Q: What does r²SCAN+rVV10 give for InCd2CuS4 (space group I-4)?
A: The bulk modulus K is 70 GPa.

Q: What does r2SCAN meta-GGA give for GaCa3N (space group Pm-3m)?
A: The bulk modulus K is 55 GPa.

Q: What does r2SCAN meta-GGA give for CuTcSc2 (space group P4/mmm)?
A: The bulk modulus K is 108 GPa.

Task: estimate the r2SCAN meta-GGA result for high-temperature BaSiO3.
Answer: bulk modulus K 61 GPa

Task: estimate the r²SCAN+U+rVV10 result for NiMg3O4 (space group Pm-3m).
Answer: bulk modulus K 178 GPa

Q: What does r2SCAN meta-GGA give for Li4RhH4 (space group I4/m)?
A: The bulk modulus K is 42 GPa.

Q: What does DFT (PBEsol) give for Zn2Mo (space group P6_3/mmc)?
A: The bulk modulus K is 185 GPa.

Q: What does r²SCAN+rVV10 give for In3AsTe2 (space group P-3m1)?
A: The bulk modulus K is 58 GPa.

Q: What does r2SCAN meta-GGA give for Lu3O4F (space group C2/m)?
A: The bulk modulus K is 152 GPa.

Task: estimate the r2SCAN meta-GGA result for Ca2Na2N (space group R-3m).
Answer: bulk modulus K 20 GPa

Task: estimate the r2SCAN meta-GGA result for ThB12 (space group Fm-3m).
Answer: bulk modulus K 235 GPa

Q: What does r²SCAN+rVV10 give for SnCuAgTe3 (space group P2_1/m)?
A: The bulk modulus K is 42 GPa.